DFT results

Mo at the Σ13 (31-40)[0001] STGB in hcp Ru, solute swapped for a Ru atom 2.5 Å from the plane of the boundary, one per 0.83 nm² of boundary area; r2SCAN (remark: this method missed its lab check); segregation energy relative to a substitutional site in bulk Ru (negative = favorable segregation): -0.26 eV